| formula | space group | case | theory | remark | result |
|---|---|---|---|---|---|
| a-InGaZnO (In:Ga:Zn = 5:1:3) | - | O atom (bonded to 1 In, 1 Ga and 2 Zn; 2.81 Å from the defect) at an O vacancy holding one H (charge -1; as H on metal; the missing O was bonded to 2 In, 1 Ga and 1 Zn; nearest metals In at 1.8 Å, In at 1.9 Å, In at 2.7 Å, In at 3.3 Å and Ga at 3.6 Å) | r²SCAN | such values missed their lab check; a learned potential made the glass; it may ionize in a larger cell; metals trap two of the electrons, and in HSE06 such forms are almost never as stable as charge +1; the sign means little, as η is near 1 | quadrupole coupling C_Q of ¹⁷O -2.24 MHz; field-gradient asymmetry η 0.96 |
| Pt | Fm-3m | Al on Pt's site at the top of the slip by 1/6[11-2] on (111) | RPBE on r²SCAN geometries | not checked against measurements | segregation energy (on the site nearest the fault plane, negative if bound) 0.018 eV; segregation energy (on the lowest site near the fault, negative if bound) -0.035 eV |
| single Cu atom on free-standing monolayer 1H-MoS2 with one S of the top layer substituted by O | - | at its adsorption site for approach from above | r²SCAN+rVV10 | - | Bader charge of Cu 0.53 e; Hirshfeld moment of Cu 0.26 μB; net spin moment 1 μB; shortest Cu-O distance 2.06 Å; shortest Cu-S distance 2.25 Å; shortest Cu-Mo distance 2.69 Å |
| bare a-InGaZnO4 surface | - | N atom (bonded to 2 C and Zr, and to Zn of the surface) of intact adsorbed Zr(NMe2)4, areal coverage of 0.86 per square nanometer | HSE06 ΔSCF on r²SCAN+rVV10 geometries | not checked against measurements; one small patch, and a learned potential made the glass; partly dissociated, with a bond stretched by over 18% | core-level N 1s binding-energy shift (relative to N bonded to 2 C and Zr in gaseous Zr(NMe2)4) 1.58 eV |
| α-quartz O2Si | - | Os(Si) center, spin magnetic moments of 2 and 3 μB in charge states 0 and -1, respectively, metastable in charge state 0 | HSE | a lower electronic state was found; the carrier changes its orbital on the way; such barriers missed their lab check, and real ones can be far lower | classical capture barrier from the configuration-coordinate curves (electron capture at charge 0) 0.67 eV; Marcus capture barrier (electron capture at charge 0) 0.59 eV; Marcus capture barrier (hole capture at charge -1) 1.82 eV |
| gas-phase reaction Mo(NMe2)4 + NH3 → Mo(NH2)(NMe2)3 + HNMe2 | - | - | ωB97M(2)//PBE0-D3(BJ) | not checked against measurements; the barrier from the reactants' complex may be much higher | activation enthalpy at 298 K (one step, from separated reactants) 47.8 kJ/mol |
| amorphous Al2O3 film surface with an areal OH density of 7.2/nm² | - | Mo(CO)6 adsorbed on a full inhibitor layer of benzotriazole (bound by benzotriazole + OH* → C6H4N3* + H2O; 3.6 per nm²), less one molecule per cell,, A = 1.11 nm² per cell | r²SCAN+rVV10 | one patch of a glass that a learned potential made; the slab has a lower form | shortest distance from the molecule's C to the surface's H 2.52 Å; height of the precursor's Mo above the undisturbed layer's top heavy atom 0.0 Å; net Bader charge of the adsorbed molecule -0.05 e |
| pristine TiN(100) | - | reaction Mo(NMe2)4 → C8H23MoN4* + H* (by C-H scission, on the surface's metal atoms; Mo(NMe2)4 = tetrakis(dimethylamido)molybdenum) at a full inhibitor layer of aniline (bound by aniline → C6H6N* + ½ H2; 4.5 per nm²), less one molecule per cell,, surface cell area 1.78 nm², p = 10 Pa | transition-state theory on optB88-vdW//r²SCAN+rVV10 | not checked against measurements; assumes that the H is carried off; from a constrained structure, not a true saddle; other bonds change too; with estimated vibrations | log10 of the net rate per site in s⁻¹, ignoring competing reactions (150 °C) -15.7; log10 of the net rate per site in s⁻¹, ignoring competing reactions (250 °C) -14.0; log10 of the net rate per site in s⁻¹, ignoring competing reactions (350 °C) -12.8 |
| an O vacancy holding one H in amorphous In-Ga-Zn oxide (In:Ga:Zn = 4:2:3) | - | Fermi level at the conduction band minimum, against ½O2 and ½H2 | DD-PBE0 | a learned potential made the glass; not checked against measurements | standard deviation over sites of the formation energy (charge +1) 0.30 eV |
| polar orthorhombic (Pca21) HfO2 with Sr on 6.25% of the cation sites and compensating vacancies on 3.12% of the O sites | - | stress-free, one quasi-random Hf30Sr2O62 cell | GGA-PBEsol | not checked against measurements | lattice constant a 5.254 Å; lattice constant b 5.023 Å; lattice constant c 5.093 Å |
| D022 Pd3Ta | I4/mmm, no. 139 | - | r²SCAN | not checked against measurements | ballistic conductance per area (across the (001) plane) 0.449 ×10¹⁵ S/m²; ballistic conductance per area (across the (100) plane) 0.504 ×10¹⁵ S/m²; ballistic conductance per area (across the (110) plane) 0.545 ×10¹⁵ S/m²; ballistic conductance per area (across the (101) plane) 0.491 ×10¹⁵ S/m²; ballistic conductance per area (across the (111) plane) 0.533 ×10¹⁵ S/m²; ballistic conductance per area (mean over all planes) 0.501 ×10¹⁵ S/m² |
| neutral Kr atom interacting with a neutral Sb atom in vacuum | - | lowest-energy electronic solution found, classical scattering integral over the repulsive part of the pair potential, energy as E_CM | scalar-relativistic r²SCAN | not checked against measurements | momentum-transfer cross section (at 100 eV) 5.37 Å²; momentum-transfer cross section (at 300 eV) 3.28 Å²; momentum-transfer cross section (at 1000 eV) 1.81 Å²; momentum-transfer cross section (at 3000 eV) 0.943 Å² |